| Crystal | System | Theory | Remark | Result |
|---|---|---|---|---|
| reaction Ru(CH2CHCHCH2)(PhEt)* + O* → Ru(CH2CHCHCH2)* + cyclo[C(CH2CH3)CH(O)CHCHCHCH]* on Ru(10-15) | PhEt: ethylbenzene | optB88-vdW//rev-vdW-DF2 | this method puts whole depositions too far uphill | energy change of the surface reaction, each species adsorbed on its own -0.08 eV |
| dissociation of adsorbed CH3O into CH3* and O* on Al-terminated Al3Ta(110) | - | rev-vdW-DF2 | not checked against measurements | energy change of the surface reaction, each species adsorbed on its own -0.79 eV |
| splitting of Ir(CH2CHCH2)2(CH2CHCH)* into co-products Ir(CH2CHCH2)2* and CH2CHCH* on the (111) face of iridium | - | RPBE//rev-vdW-DF2 | this method puts whole depositions too far uphill | energy change of the surface reaction, each species adsorbed on its own -0.70 eV |
| otherwise clean Si(001)-2×1, strained by +3.0% in its plane | reaction SiH2* → SiH* + H* (decomposition of an adsorbed fragment; the group's H moves to a surface Si atom that is bonded to its site) bridging neighbouring atoms of two dimers in one row (Si and Si), 2.51 nm² cell | r2SCAN+rVV10 | not checked against measurements; a bare dimer is flat rather than buckled in some state; a state with two lone dangling bonds may have a lower, spin-polarized form; on this stretched face a flat dimer may be lower; the reference surface isn't in its lowest form | energy of the products relative to the reactants 0.09 eV |
| H–O bond scission of OH* to H* + O* over the Al termination of θ-CuAl2(001) | - | RPBE//rev-vdW-DF2 | not checked against measurements | energy change of the surface reaction, each species adsorbed on its own -0.66 eV |
| amorphous Al2O3 surface bearing 7.2 OH groups per nm² | reaction O-H* + SiH4 → O-SiH3* + H2, surface cell area 1.11 nm² | optB88-vdW//r2SCAN+rVV10 | not checked against measurements; one patch of a glass that a learned potential made; other bonds change too; the slab has a lower form | reaction energy before product desorption, relative to the separated reactants -0.79 eV; ΔEr for non-interacting reactants going to non-interacting products -0.66 eV; ΔE_des (gaseous product) 0.14 eV |
| step c-[CH2CH2CH2CH2CH2CH](ad) → c-[CH2CH2CH2CH2CHCH](ad) + H(ad) on the Si-terminated (112) facet of tetragonal-phase MoSi2 | - | optB88-vdW//rev-vdW-DF2 | not checked against measurements | energy change of the surface reaction, each species adsorbed on its own 0.32 eV |
| amorphous InGaZnO4 with 6.9 OH per nm² | reaction OH* + aniline → NHPh* + H2O, 1.16 nm² cell | rev-vdW-DF2//r2SCAN+rVV10 | not checked against measurements; one patch of a glass that a learned potential made; the slab has a lower form | reaction energy before product desorption, relative to the separated reactants -0.55 eV |
| Mo (110), bare | reaction MoCp2H2 → MoH(C5H5)2* + H* (MoCp2H2 = bis(cyclopentadienyl)dihydridomolybdenum), surface cell area 1.12 nm² | RPBE//r2SCAN+rVV10 | not checked against measurements; the product isn't quite the equation's | reaction energy before product desorption, relative to the separated reactants -1.62 eV |
| the reaction SiH3SiH2SiH2* → SiH2SiH2* + SiH3* on Si-terminated CoSi2(111) | - | rev-vdW-DF2 | not checked against measurements; a pose with a barely broken bond is lower; a bond is so stretched that an adsorbate may be little more than its pieces | energy change of the surface reaction, each species adsorbed on its own -1.35 eV |
| bare W(110) | reaction HfCl4 → HfCl3* + Cl* at a full inhibitor layer of acetic acid (bound by AcOH → C2H3O2* + ½ H2; 7.4 per nm²), 1.48 nm² cell | optB88-vdW//r2SCAN+rVV10 | not checked against measurements; the inhibitors move aside, over an unknown barrier | reaction energy before product desorption, relative to the separated reactants 0.35 eV |
| OH-terminated a-WO3 (4.1 OH/nm²) as a model for tungsten native oxide | reaction O-H* + MoO2Br2 → O-MoO2Br* + HBr, surface cell area 1.46 nm² | rev-vdW-DF2//r2SCAN+rVV10 | not checked against measurements; one patch of a glass that a learned potential made | reaction energy before product desorption, relative to the separated reactants -0.21 eV; ΔEr for non-interacting reactants going to non-interacting products 0.00 eV; ΔE_des (gaseous product) 0.21 eV |